Computed values

[DD-RSH-CAM] Pb2ZrTiO6 (R3m), Sr_Ti (remark: this charge state isn't settled): distance between Sr and its nearest neighbor O in the +2 charge state = 2.25 Å, off-centre displacement of the Sr atom at charge +2 = 0.08 Å, distance between Sr and its nearest neighbor O in the -2 charge state = 2.26 Å, off-centre displacement of the Sr atom at charge -2 = 0.08 Å
[hybrid DFT (HSE06)] zircon-type HfSiO4, Sr_Si (remark: this charge state isn't settled): distance between Sr and its nearest neighbor O in the +4 charge state = 2.36 Å, off-centre displacement of the Sr atom at charge +4 = 1.07 Å, distance between Sr and its nearest neighbor O in the +3 charge state = 2.27 Å, off-centre displacement of the Sr atom at charge +3 = 0.95 Å, distance between Sr and its nearest neighbor O in the +2 charge state = 2.26 Å, off-centre displacement of the Sr atom at charge +2 = 0.82 Å